Simulation summary

* orthorhombic Ta2Bi2SrO9 (Cmc21), W on the Sr site: DD-RSH-CAM zero-phonon line energy E_ZPL for capture of a hole by the defect with charge +3 2.73 eV, structural relaxation energy after a defect of charge +3 captures a hole 1.19 eV, mean energy of the phonons coupled to hole capture by a centre of charge +3 71 meV, classical hole capture barrier from the configuration coordinate diagram (initial charge +3) 0.50 eV, PL peak position for radiative hole capture by the +3 charge state 1.54 eV, emission FWHM at 300 K for hole capture in charge state +3 0.73 eV
* AlIn3As4 (P-43m), Au on the In site, chemically ordered alloy: r²SCAN+rVV10 with HSE06 band edges zero-phonon line energy E_ZPL for capture of a hole by the defect with charge -1 0.61 eV, structural relaxation energy after a defect of charge -1 captures a hole 0.08 eV, emission FWHM at 300 K for hole capture in charge state -1 0.16 eV
* rhombohedral YOF (R-3m), Re on the Y site: DD-RSH-CAM (remark: a charge may not be stable) zero-phonon line energy E_ZPL for capture of a hole by the defect with charge +1 4.79 eV, structural relaxation energy after a defect of charge +1 captures a hole 2.08 eV, mean energy of the phonons coupled to hole capture by a centre of charge +1 66 meV, lower bound on the Huang–Rhys factor S for hole capture in charge state +1 31.4, classical hole capture barrier from the configuration coordinate diagram (initial charge +1) 0.88 eV, PL peak position for radiative hole capture by the +1 charge state 2.71 eV
* AlGaSb2 (P-4m2), Mn in an interstitial position, chemically ordered alloy: r²SCAN+rVV10 with HSE06 band edges (remark: a lower state may be missing) ZPL position for electron capture by a center of charge +2 0.59 eV, reorganisation energy λ for electron capture by a centre of charge +2 0.09 eV, mean phonon energy E_ph for capture of an electron by the +2 charge state 21 meV, lower bound to the Huang-Rhys S factor for electron capture at a centre in charge state +2 4.3, classical CC-diagram barrier to nonradiative electron trapping by a defect of charge +2 0.69 eV, emission FWHM at 300 K for electron capture in charge state +2 0.17 eV